Simulation summary

Compound; Symmetry; Method; Remark; E_f [eV/atom]
LiAgHgBr4; I-4; DFT (r2SCAN); -; -0.95
monoclinic FeNb2STe5; Cm; rVV10; -; -0.31
orthorhombic As3Ga5Se3; Pmm2; r2SCAN+rVV10; doubtful: it includes the strain energy of another functional's geometry; -0.54
tetragonal AsFrNa2S4; I-42m; PET-MAD-S 1.6 (machine-learned potential); -; -0.95
orthorhombic Hg2P4SiSn; Ama2; optB88-vdW; doubtful: it includes the strain energy of another functional's geometry; -0.02
Hf2Ti2P5; C2/m; rVV10; -; -0.93
orthorhombic AlIn2PtSn2Sr3; Amm2; DFT (PBEsol); -; -0.63
monoclinic Al5GaIn2S4Te4; Cm; rVV10; -; -0.54
orthorhombic CrIr2Ru3; Amm2; MACE-MPA-0 (machine-learned potential); -; -0.06
β-H3RbSi; -; DFT (r2SCAN); -; -0.19
trigonal AlGeO3; P-31m; LAK; doubtful: it includes the strain energy of another functional's geometry; -2.50
orthorhombic Al2Si2Sr3; Immm; PET-OMat-S (machine-learned potential); -; -0.40
orthorhombic NO3Sr2Ta; Cmcm; DFT (r2SCAN); -; -2.83
monoclinic Al2Ga2HgSb4Te; Pm; DFT (r2SCAN); -; -0.22
monoclinic AuCsSe2Te; C2/c; PBEsol+D3; doubtful: it includes the strain energy of another functional's geometry; -0.38
MoRu3Ge4; R3; LAK; doubtful: it includes the strain energy of another functional's geometry; -0.18